First-principles data

KCrP2Se7 (C2) by r2SCAN+rVV10 -> mean net atomic charge of K from Bader analysis 0.86 e, mean net atomic charge of Cr from Bader analysis 1.27 e, mean net atomic charge of P from Bader analysis 0.52 e, mean net atomic charge of Se from Bader analysis -0.45 e
AlAgNa2As2 (Ibam) by r²SCAN -> mean net atomic charge of Na from Bader analysis 0.83 e, mean net atomic charge of Ag from Bader analysis -0.08 e, mean net atomic charge of Al from Bader analysis 2.00 e, mean net atomic charge of As from Bader analysis -1.79 e
SnIn3K3S8 (R-3m) by r2SCAN+rVV10 -> mean net atomic charge of K from Bader analysis 0.81 e, mean net atomic charge of In from Bader analysis 1.46 e, mean net atomic charge of Sn from Bader analysis 1.69 e, mean net atomic charge of S from Bader analysis -1.06 e
Tl2CdGeTe4 (I-42m) by r2SCAN+rVV10 -> mean net atomic charge of Tl from Bader analysis 0.48 e, mean net atomic charge of Cd from Bader analysis 0.60 e, mean net atomic charge of Ge from Bader analysis 0.45 e, mean net atomic charge of Te from Bader analysis -0.50 e
ScHf2Sn (Cmcm) by r²SCAN -> mean net atomic charge of Sc from Bader analysis 1.49 e, mean net atomic charge of Hf from Bader analysis 0.25 e, mean net atomic charge of Sn from Bader analysis -1.98 e
lead telluride (Cmcm) by r2SCAN+rVV10 -> mean net atomic charge of Pb from Bader analysis 0.73 e, mean net atomic charge of Te from Bader analysis -0.73 e
CuPO4 (P21/c) by r²SCAN -> mean net atomic charge of Cu from Bader analysis 1.45 e, mean net atomic charge of P from Bader analysis 3.87 e, mean net atomic charge of O from Bader analysis -1.33 e
WTa8 (I4/mmm) by r²SCAN -> mean net atomic charge of Ta from Bader analysis 0.11 e, mean net atomic charge of W from Bader analysis -0.87 e
Ga2ZnAg (Pmna) by r²SCAN -> mean net atomic charge of Ag from Bader analysis -0.29 e, mean net atomic charge of Zn from Bader analysis 0.17 e, mean net atomic charge of Ga from Bader analysis 0.06 e
AlCo5Ti4 (P4/mmm) by r²SCAN -> mean net atomic charge of Ti from Bader analysis 1.34 e, mean net atomic charge of Co from Bader analysis -1.39 e, mean net atomic charge of Al from Bader analysis 1.59 e
C32H28Br2N8O2 (P-1) by r2SCAN+rVV10 -> mean net atomic charge of C from Bader analysis 0.23 e, mean net atomic charge of H from Bader analysis 0.12 e, mean net atomic charge of O from Bader analysis -0.76 e, mean net atomic charge of N from Bader analysis -1.11 e, mean net atomic charge of Br from Bader analysis -0.09 e
LaCm4N5 (I4) by r²SCAN -> mean net atomic charge of La from Bader analysis 1.78 e, average Bader charge of Cm 1.75 e, mean net atomic charge of N from Bader analysis -1.76 e
InAu6Mg3 (P21/m) by r²SCAN -> mean net atomic charge of Mg from Bader analysis 1.64 e, mean net atomic charge of Au from Bader analysis -0.92 e, mean net atomic charge of In from Bader analysis 0.64 e
Ga3CuLa3Ge2 (P-62m) by r²SCAN -> mean net atomic charge of La from Bader analysis 1.38 e, mean net atomic charge of Cu from Bader analysis -0.55 e, mean net atomic charge of Ga from Bader analysis -0.34 e, mean net atomic charge of Ge from Bader analysis -1.29 e
LiMgScBr6 (P-31c) by r2SCAN+rVV10 -> mean net atomic charge of Li from Bader analysis 0.92 e, mean net atomic charge of Mg from Bader analysis 1.72 e, mean net atomic charge of Sc from Bader analysis 1.93 e, mean net atomic charge of Br from Bader analysis -0.76 e
AuKCl3 (P21/c) by r2SCAN+rVV10 -> mean net atomic charge of K from Bader analysis 0.88 e, mean net atomic charge of Au from Bader analysis 0.61 e, mean net atomic charge of Cl from Bader analysis -0.50 e
IrRhY2Ge2 (Pmc21) by r²SCAN -> mean net atomic charge of Y from Bader analysis 1.70 e, mean net atomic charge of Rh from Bader analysis -1.08 e, mean net atomic charge of Ir from Bader analysis -1.49 e, mean net atomic charge of Ge from Bader analysis -0.41 e
ZnMgNa2Sb2 (Ibam) by r2SCAN+rVV10 -> mean net atomic charge of Na from Bader analysis 0.83 e, mean net atomic charge of Mg from Bader analysis 1.55 e, mean net atomic charge of Zn from Bader analysis 0.25 e, mean net atomic charge of Sb from Bader analysis -1.73 e
Ba7RhB6O18 (R-3) by r²SCAN -> mean net atomic charge of Ba from Bader analysis 1.63 e, mean net atomic charge of Rh from Bader analysis 1.66 e, mean net atomic charge of B from Bader analysis 2.39 e, mean net atomic charge of O from Bader analysis -1.52 e
InMgYSr (P4mm) by r²SCAN -> mean net atomic charge of Sr from Bader analysis 1.22 e, mean net atomic charge of Y from Bader analysis 1.23 e, mean net atomic charge of Mg from Bader analysis -0.69 e, mean net atomic charge of In from Bader analysis -1.76 e
W3Nb5 (P4/mmm) by r²SCAN -> mean net atomic charge of Nb from Bader analysis 0.46 e, mean net atomic charge of W from Bader analysis -0.76 e
MoW8 (I4/mmm) by r²SCAN -> mean net atomic charge of W from Bader analysis -0.02 e, mean net atomic charge of Mo from Bader analysis 0.13 e
Th7Te12 (P-6) by r2SCAN+rVV10 -> mean net atomic charge of Th from Bader analysis 1.84 e, mean net atomic charge of Te from Bader analysis -1.07 e
Zr4CBi2N (P-3m1) by r²SCAN -> mean net atomic charge of Zr from Bader analysis 1.56 e, mean net atomic charge of C from Bader analysis -2.24 e, mean net atomic charge of Bi from Bader analysis -1.00 e, mean net atomic charge of N from Bader analysis -1.98 e
NbTiTe4 (C2/m) by r2SCAN+rVV10 -> mean net atomic charge of Ti from Bader analysis 1.45 e, mean net atomic charge of Nb from Bader analysis 1.27 e, mean net atomic charge of Te from Bader analysis -0.68 e
Sn3AlMg4Sr2 (P-4m2) by r²SCAN -> mean net atomic charge of Sr from Bader analysis 1.38 e, mean net atomic charge of Mg from Bader analysis 1.43 e, mean net atomic charge of Al from Bader analysis -1.18 e, mean net atomic charge of Sn from Bader analysis -2.44 e
ZrCa6Se8 (Fm-3m) by r2SCAN+rVV10 -> mean net atomic charge of Ca from Bader analysis 1.50 e, mean net atomic charge of Zr from Bader analysis 2.11 e, mean net atomic charge of Se from Bader analysis -1.39 e
Au3Pt5 (Pmmm) by r²SCAN -> mean net atomic charge of Pt from Bader analysis -0.03 e, mean net atomic charge of Au from Bader analysis 0.06 e
Co5WMg2B2 (P4/mbm) by r²SCAN -> mean net atomic charge of Mg from Bader analysis 1.62 e, mean net atomic charge of W from Bader analysis 0.28 e, mean net atomic charge of Co from Bader analysis -0.50 e, mean net atomic charge of B from Bader analysis -0.51 e
GdKTe2O8 (Cmcm) by r²SCAN -> mean net atomic charge of K from Bader analysis 0.87 e, mean net atomic charge of Gd from Bader analysis 2.27 e, mean net atomic charge of Te from Bader analysis 3.42 e, mean net atomic charge of O from Bader analysis -1.25 e
Na2BO3H (Pnma) by r²SCAN -> mean net atomic charge of Na from Bader analysis 0.88 e, mean net atomic charge of H from Bader analysis 0.62 e, mean net atomic charge of B from Bader analysis 2.40 e, mean net atomic charge of O from Bader analysis -1.59 e
Zn2CaCs2S4 (C2/m) by r2SCAN+rVV10 -> mean net atomic charge of Cs from Bader analysis 0.80 e, mean net atomic charge of Ca from Bader analysis 1.51 e, mean net atomic charge of Zn from Bader analysis 0.89 e, mean net atomic charge of S from Bader analysis -1.22 e